Calculated properties

At the r2SCAN level, intermetallic LaFe3Pt2(21-30) surface (No. 191) shows a surface energy per unit area of 1.5 J/m2.

According to r2SCAN+rVV10, the (001) surface of CsAgHfTe3 (P21/m) has a surface energy per unit area of 0.4 J/m2.

At the r2SCAN level, Sr4As2O(203) surface (No. 129) shows a surface energy per unit area of 0.6 J/m2.

At the r2SCAN+rVV10 level, spinel Sn2GeN4(111) surface shows a surface energy per unit area of 2.0 J/m2.

At the r2SCAN level, a (110)-oriented surface of copper titanium ruthenium oxide CuTiRuO6 (No. 33) shows a surface energy per unit area of 1.0 J/m2.

According to r2SCAN, Co2PtGe4As2(100) surface (No. 14) has a surface energy per unit area of 1.1 J/m2.

According to r2SCAN, the (12-38) surface of V4Mo3Tc (R-3m) has a surface energy per unit area of 3.2 J/m2.

According to r2SCAN+rVV10, a (310)-oriented surface of silver niobium sulfide Ag3NbS4 (No. 215) (remark: may be polar) has a surface energy per unit area of 0.6 J/m2.